polar o-phase (Pca21) HfO2 (011) film with 8 layers of metal ions and vacuum on both sides, biaxially strained by +1.5%, positive and negative faces capped with OH⁻ and H⁺ respectively, 1 of each per 38 Å² cell, polar axis [001]; r²SCAN+rVV10 (remark: not checked against measurements); mean bond length in cation layer 7 (counted from the polarization's positive face): 2.147 Å; mean bond length in cation layer 8 (counted from the polarization's positive face): 2.085 Å
polar o-phase (Pca21) ZrO2 (010) film with 7 layers of metal ions and vacuum on both sides, bare slab, polar direction along c; r²SCAN+rVV10 (remark: not checked against measurements); mean bond length in cation layer 7 (counted from the face with the higher vacuum level): 2.088 Å
a free-standing (101) film of 12 cation layers cut from polar orthorhombic (Pca21) Hf0.5Zr0.5O2, polar axis c, Hf and Zr in alternate planes, bare; r²SCAN+rVV10 (remark: not checked against measurements; it may have no barrier to the lower form; only metastable); mean bond length in cation layer 7 (counted from the polarization's positive face): 2.127 Å; mean bond length in cation layer 8 (counted from the polarization's positive face): 2.125 Å; mean bond length in cation layer 9 (counted from the polarization's positive face): 2.122 Å; mean bond length in cation layer 10 (counted from the polarization's positive face): 2.130 Å; mean bond length in cation layer 11 (counted from the polarization's positive face): 2.107 Å; mean bond length in cation layer 12 (counted from the polarization's positive face): 2.060 Å